| Compound | Space group | Case | Functional | Remark | Result |
|---|---|---|---|---|---|
| WCo | Pmma | -0.75% biaxial strain in the (001) plane | PET-MAD-S 1.6 (machine-learned potential) | - | strain energy 2.317 meV/atom; half-trace of the in-plane stress tensor (compression negative) -3.865 GPa |
| BGa₃P₄ | R3m, no. 160 | uniaxially strained by +1% along [0001] | PBEsol | - | strain energy 1.115 meV/atom; uniaxial stress (+ tensile, − compressive) 1.992 GPa |
| D022 VAl3 | I4/mmm | -0.8% uniaxial strain along [100] | HSE06 | - | strain energy 0.582 meV/atom; uniaxial stress (+ tensile, − compressive) -1.625 GPa |
| N₄WZn₃ | I-42m, no. 121 | (100) in-plane biaxial strain of -1% | r²SCAN | - | strain energy 1.595 meV/atom; half-trace of the in-plane stress tensor (compression negative) -2.060 GPa |
| GaGe₃Ti₂ | Amm2, no. 38 | (001) in-plane biaxial strain of +2.4% | PET-OMAD-S (machine-learned potential) | - | strain energy 14.13 meV/atom; half-trace of the in-plane stress tensor (compression negative) 5.755 GPa |
| Ni₅Ta | Cmmm, no. 65 | (001) in-plane biaxial strain of -1.5% | EAM (force field) | - | strain energy 4.341 meV/atom; half-trace of the in-plane stress tensor (compression negative) -4.114 GPa |
| NbVO5 | Ama2 | +3.6% biaxial strain in the (001) plane | PBEsol | - | strain energy 8.726 meV/atom; half-trace of the in-plane stress tensor (compression negative) 2.016 GPa |
| In₂SeTe | Cm, no. 8 | uniaxially strained by +1% along [010] | rVV10 | doubtful: it relaxed to a cell whose proportions differ from the given one's by over 8% | strain energy 0.382 meV/atom; uniaxial stress (+ tensile, − compressive) 0.391 GPa |
| ilmenite-type ZnSnO3 | R-3 | +3% biaxial strain in the (0001) plane | rigid-ion Morse (force field) | - | strain energy 20.93 meV/atom; half-trace of the in-plane stress tensor (compression negative) 9.566 GPa |
| hexagonal-diamond Ge | - | [0001], [11-20] shear strain component = +1.5% | rSCAN | - | strain energy 0.713 meV/atom; shearing stress (τ) 0.661 GPa |
| Ag₄Nb | I4/m, no. 87 | (001) in-plane biaxial strain of -2% | PET-OMAD-S (machine-learned potential) | - | strain energy 5.482 meV/atom; half-trace of the in-plane stress tensor (compression negative) -2.989 GPa |
| Nb5Pd | Cmmm | +2% biaxial strain in the (010) plane | PET-OMat-S (machine-learned potential) | - | strain energy 8.547 meV/atom; half-trace of the in-plane stress tensor (compression negative) 3.849 GPa |
| F₆NaRu | R-3, no. 148 | (0001) in-plane biaxial strain of -1% | PET-OMat-S (machine-learned potential) | doubtful: it relaxed to a cell whose proportions differ from the given one's by over 8% | strain energy 0.021 meV/atom; half-trace of the in-plane stress tensor (compression negative) -0.035 GPa |
| GeSi3 | P-6m2 | -3% biaxial strain in the (0001) plane, other dimensions held | r²SCAN | - | strain energy 30.14 meV/atom; half-trace of the in-plane stress tensor (compression negative) -8.205 GPa |
| LiO₆ScSn₂ | R3, no. 146 | +2.4% [0001] uniaxial strain, lateral dimensions fixed | PBEsol | - | strain energy 4.492 meV/atom; uniaxial stress (+ tensile, − compressive) 5.166 GPa |
| wolframite-type InVO4 | P2/c | -3% biaxial strain in the (001) plane | r²SCAN | - | strain energy 18.91 meV/atom; half-trace of the in-plane stress tensor (compression negative) -9.548 GPa |